When the reaction ZnH* + F* → Zn vacancy + ZnHF(g) at a top Zn atom (originally bonded to 5 F) on ZnF2 (110) surface (cell area 1.65 nm²) is calculated with rev-vdW-DF2//r2SCAN+rVV10 (remark: not checked against measurements; a state may be metastable), the desorption energy of the etching product is 2.15 eV.

We ran RPBE//r2SCAN+rVV10 on the reaction In(hfac)3* → In vacancy + In(hfac)3(g) at a top In atom (originally bonded to 3 O and 3 F) on fluorinated bixbyite In2O3(111) with 3.4 F/nm² (cell area 1.78 nm²) (remark: not checked against measurements; a state may be metastable) and found that its desorption energy of the etching product is -1.25 eV.

We ran ωB97M-V//r2SCAN+rVV10 on the reaction ZrI4* → Zr vacancy + ZrI4(g) at a top Zr atom (originally bonded to 6 F) on beta-ZrF4 (100) (cell area 1.54 nm²) (remark: not checked against measurements) and found that its desorption energy of the etching product is 1.49 eV.

We ran RPBE//r2SCAN+rVV10 on the reaction HfI* + 3 F* → Hf vacancy + HfF3I(g) at a top Hf atom (originally bonded to 5 F and 1 O) on amorphous HfO2 with 6.7 F per nm² (1.19 nm² cell) (remark: not checked against measurements; one patch of a glass that a learned potential made; the surface is metastable, as it has a lower form) and found that its desorption energy of the etching product is 1.34 eV.

When the reaction Hf(CH3)3* + F* → Hf vacancy + HfF(CH3)3(g) at a top Hf atom (originally bonded to 6 F) on HfOF2 (amorphous) (cell area 1.39 nm²) is calculated with r2SCAN+rVV10 (remark: not checked against measurements; one site of one small amorphous model), the desorption energy of the etching product is 2.55 eV.

We ran RPBE//r2SCAN+rVV10 on the reaction Al(acac)3* → Al vacancy + Al(acac)3(g) at a top Al atom (originally bonded to 3 O and 3 F) on (0001) surface of fluorinated α-Al2O3, 15.3 F atoms/nm² (cell area 1.37 nm²) (remark: not checked against measurements; a state may be metastable) and found that its desorption energy of the etching product is -0.73 eV.

We ran r2SCAN+rVV10 on the reaction Al(acac)* + 2 F* → Al vacancy + AlF2(acac)(g) at a top Al atom (originally bonded to 5 F) on AlF3 (amorphous) (cell area 1.39 nm²) (remark: not checked against measurements; one site of one small amorphous model) and found that its desorption energy of the etching product is 3.66 eV.

We ran r2SCAN+rVV10 on the reaction Ga(CH3)* + 2 F* → Ga vacancy + GaF2(CH3)(g) at a top Ga atom (originally bonded to 5 F) on GaF3 (amorphous) (cell area 1.39 nm²) (remark: not checked against measurements; one site of one small amorphous model) and found that its desorption energy of the etching product is 3.23 eV.

When the reaction Co(py)* + 2 Cl* → Co vacancy + CoCl2(py)(g) (py = pyridine) at a top Co atom (originally bonded to 5 Cl) on CoCl2 (10-14) surface (cell area 1.49 nm²) is calculated with ωB97M-V//r2SCAN+rVV10 (remark: not checked against measurements), the desorption energy of the etching product is 3.06 eV.

We ran ωB97M-V//r2SCAN+rVV10 on the reaction Ag(acac)* → Ag vacancy + Ag(acac)(g) at a top Ag atom (originally bonded to 4 Cl) on AgCl(100) (1.81 nm² cell) (remark: not checked against measurements; the whole slab distorted, so it may not be the real surface) and found that its desorption energy of the etching product is 2.72 eV.

We ran ωB97M-V//r2SCAN+rVV10 on the reaction YCl* + 2 F* → Y vacancy + YF2Cl(g) at a top Y atom (originally bonded to 3 O and 3 F) on fluorinated bixbyite Y2O3(111), with 3.1 F per nm² (1.94 nm² cell) (remark: not checked against measurements) and found that its desorption energy of the etching product is 9.03 eV.

We ran rev-vdW-DF2//r2SCAN+rVV10 on the reaction Sc* + 3 F* → Sc vacancy + ScF3(g) at a top Sc atom (originally bonded to 5 F) on fivefold site of ScF3(100) (cell area 1.62 nm²) (remark: not checked against measurements; the vacancy's form may be peculiar to r2SCAN+rVV10) and found that its desorption energy of the etching product is 5.05 eV.

We ran ωB97M-V//r2SCAN+rVV10 on the reaction Zn(CF3COO)* + F* → Zn vacancy + ZnF(CF3COO)(g) at a top Zn atom (originally bonded to 4 F and 1 O) on fluorinated wurtzite ZnO(10-10), with 11.9 F per nm² (1.34 nm² cell) (remark: not checked against measurements; the surface is metastable, as it has a lower form) and found that its desorption energy of the etching product is 2.84 eV.

We ran rev-vdW-DF2//r2SCAN+rVV10 on the reaction LaI2* + F* → La vacancy + LaFI2(g) at a top La atom (originally bonded to 9 F) on LaF3(0001) (1.33 nm² cell) (remark: not checked against measurements) and found that its desorption energy of the etching product is 5.68 eV.

When the reaction Zr(acac)3* + F* → Zr vacancy + ZrF(acac)3(g) at a top Zr atom (originally bonded to 6 F) on beta-ZrF4 (-111) (cell area 1.80 nm²) is calculated with HSE06-D3(BJ)//r2SCAN+rVV10 (remark: not checked against measurements), the desorption energy of the etching product is 2.69 eV.

We ran r2SCAN+rVV10 on the reaction Cu* + Cl* → Cu vacancy + CuCl(g) at a top Cu atom (originally bonded to 3 Cl) on CuCl (110) surface (cell area 1.60 nm²) (remark: not checked against measurements; the whole slab distorted, so it may not be the real surface) and found that its desorption energy of the etching product is 3.25 eV.